(0001) surface of β-Si$_{3}$N$_{4}$ bearing 6.0 Si-H and 6.0 NH per nm², one impact of a neutral 25 eV Ar atom, incident along the surface normal, aim point 0.1 Å from the topmost Si, trajectory 0.90 Å from H (1.0 Å above the top) and 0.10 Å from Si (0.1 Å below the top), T = 0 K, depth measured down from the topmost host atom (negative above)
functional: r²SCAN molecular dynamics
remark: one trajectory, not a mean
projectile–nearest-atom separation at 1.2 fs: 2.96 Å
projectile–nearest-atom separation at 7.1 fs: 2.38 Å
projectile–nearest-atom separation at 13 fs: 1.97 Å
projectile–nearest-atom separation at 18.9 fs: 2.05 Å
projectile–nearest-atom separation at 26.3 fs: 1.58 Å
projectile–nearest-atom separation at 28.4 fs: 1.54 Å

Si(100)-(2×1):Br with one Br per dimer Si atom, one impact of a neutral 5 eV Cl atom, normal-incidence trajectory, lateral offset 0.93 Å from Br (2.1 Å above top) and 0.70 Å from Si (at top), T = 0 K, depths from the top host atom (positive into the slab)
functional: r²SCAN molecular dynamics
remark: one trajectory, not a mean
projectile–nearest-atom separation at 1.3 fs: 3.89 Å
projectile–nearest-atom separation at 13 fs: 3.29 Å
projectile–nearest-atom separation at 24.7 fs: 2.69 Å
projectile–nearest-atom separation at 36.6 fs: 2.12 Å
projectile–nearest-atom separation at 47.3 fs: 1.87 Å
projectile–nearest-atom separation at 56.3 fs: 2.04 Å

Si0.5Ge0.5(100)-(2×1), with one Cl on each dimer atom, one impact of a neutral 50 eV Ar atom, incident along the normal, on a line that passes 1.58 Å from Cl 1.9 Å above the top and 1.82 Å from Si 2.5 Å below the top, slab at 0 K, depths below the host's highest atom, negative above it
functional: r²SCAN molecular dynamics
remark: one trajectory, not a mean
projectile–nearest-atom separation at 27.4 fs: 2.21 Å
projectile–nearest-atom separation at 32.1 fs: 2.45 Å
projectile–nearest-atom separation at 61.1 fs: 1.49 Å
projectile–nearest-atom separation at 168.6 fs: 2.68 Å
projectile–nearest-atom separation at 336.6 fs: 2.56 Å
projectile–nearest-atom separation at 543.6 fs: 3.23 Å